Simulation summary

- RuAsTe in P21/c: r2SCAN + SOC spin-orbit-induced spin splitting in the valence band 0.00 meV, α (VB spin splitting) 0.00 eV Å, spin-splitting energy ΔE (CB) 0.00 meV, conduction-band spin-splitting constant α 0.00 eV Å
- Ba2ThF8 in I4/mmm: r2SCAN ΔHf -4.29 eV per atom